{"formula": "cinnabar (HgS)", "sg": "P3221", "xc": "LAK", "calculated minimum direct gap minus fundamental gap with the LAK functional [eV]": 0.04}